Simulation summary

Ti2Mo2Ru in No. 139, (1 1 0) surface plane, 8.7 Å thick film / HSE06 / density of states within about 0.2 eV of the Fermi level 0.499 states/eV per atom
Li5CuO4 in No. 2, (1 0 0) surface plane, 13.2 Å thick film / HISS / computed smallest direct gap 3.463 eV